Simulation summary

A dilute Be impurity in YHfN2 (yttrium hafnium nitride) in R-3m was studied in DFT (r2SCAN), where its enthalpy of dissolution per Be atom equals 1.17 eV, its solution energy of Be referenced to its chemical potential at saturation equals 1.95 eV and its Be solute misfit volume ΔV equals -1.6 Å³.